First-principles data

Within HSE, an N vacancy near the interface of Si3N4 on the polar faces of Al0.25Ga0.75N (2.3 Å into the amorphous Si3N4 from interface 2, the N face, (000-1), of Al0.25Ga0.75N against Si3N4, at a site bonded to 3 Si, Fermi level at the VBM of Al0.25Ga0.75N, against N2 molecules) (remark: one site in one model; includes a wider rearrangement of the stack; not converged with the cell's size; not checked against measurements) is found to have a formation energy (charge +3) of -6.69 eV. CHNH adsorbed on Mo(321) was studied in optB88-vdW//rev-vdW-DF2 (remark: the same calculation in rev-vdW-DF2 missed its lab check), where its formation energy (against CH4(g), NH3(g) and H2(g)) equals 0.08 eV. Within r2SCAN+rVV10//rev-vdW-DF2, CCHCHC adsorbed on the Ru(10-11) surface (remark: the same calculation in rev-vdW-DF2 missed its lab check) is found to have a formation energy (against CH4(g) and H2(g)) of 3.18 eV. Within HSE06 (relaxed in HSE06), an interstitial H2O (molecular or as 2 OH) in a-In-Ga-Zn-O with In:Ga:Zn = 1:3:2 (at a site beside a void where it rests at charge 0 as two hydroxyls, with O bonded to Zn at 2.09 Å, In at 2.27 Å, In at 2.31 Å, and O bonded to Ga at 2.00 Å, Ga at 2.05 Å, Fermi level at the conduction band minimum, against water vapour) (remark: a learned potential made the glass; not checked against measurements, and a related check on crystals missed; without dispersion; one site in one model) is found to have a formation energy (charge 0) of -0.43 eV. Within RPBE//rev-vdW-DF2, CN adsorbed on the N/Ti-terminated TiN(100) surface (remark: the same calculation in rev-vdW-DF2 missed its lab check) is found to have a formation energy (against CH4(g), NH3(g) and H2(g)) of 2.74 eV. Within HISS, the interstitial N2 molecule in InGaZnO4 (amorphous, low density, 5.53 g/cm³) (mean for sites next to voids, Fermi energy at the conduction band edge, with respect to gaseous N2) (remark: a learned potential made the glass; not checked against measurements; without dispersion) is found to have a formation energy (charge 0) of 0.50 eV. Within DD-PBE0, a-Ga-Zn-O (Ga:Zn = 5:1) containing an H_i defect (site average, E_F at the conduction-band edge, referenced to ½H2) (remark: a learned potential made the glass; not checked against measurements; some of its traps are shallow in r2SCAN, and may ionise in a larger cell) is found to have a formation energy (charge -1) of -0.11 eV. Within HSE06 (relaxed in HSE06), Cl_i in a-In-Ga-Zn-O (In:Ga:Zn = 4:1:1) (at a site where it rests at charge -1 as a chloride ion, with Cl bonded to Zn at 2.31 Å, Zn at 2.52 Å, In at 2.63 Å, Fermi level at the conduction band minimum, against ½Cl2) (remark: a learned potential made the glass; not checked against measurements; one site in one model; includes a lasting rearrangement of the glass) is found to have a formation energy (charge -1) of -0.94 eV. SiClI on Si-terminated hexagonal MoSi2(10-11) was studied in r2SCAN+rVV10//rev-vdW-DF2 (remark: the same calculation in rev-vdW-DF2 missed its lab check; the surface itself rearranges), where its formation energy (against HCl(g), SiH4(g), HI(g) and H2(g)) equals -2.80 eV. Within r²SCAN, an interstitial N2 molecule in amorphous In-Ga-Zn oxide (In:Ga:Zn = 2:1:3) (at a site beside a void where it rests at charge 0 as an N2 molecule, with N bonded to Zn at 2.24 Å, Zn at 2.46 Å, and N bonded to no metal, Fermi level at the conduction band minimum, against N2 gas) (remark: a learned potential made the glass; not checked against measurements; without dispersion; one site in one model) is found to have a formation energy (charge 0) of 1.48 eV. Within DD-PBE0, N on O's site in amorphous In-Ga-Zn oxide (In:Ga:Zn = 2:1:1) (at an O site originally bonded to Zn at 1.99 Å, Zn at 2.02 Å, In at 2.15 Å, In at 2.17 Å, Fermi level at the conduction band minimum, against ½N2 and ½O2) (remark: a learned potential made the glass; not checked against measurements, and a related check on crystals missed; one site in one model) is found to have a formation energy (charge +1) of 6.81 eV and a formation energy (charge -1) of 3.62 eV. Within rev-vdW-DF2, Al[iPrNC(CH3)NiPr](C2H5) on the (110) face of NiAl exposing both Al and Ni atoms (iPr-amd: N,N'-diisopropylacetamidinate) (remark: this method missed its lab check) is found to have a formation energy (against Al(s), CH4(g), NH3(g) and H2(g)) of 5.40 eV.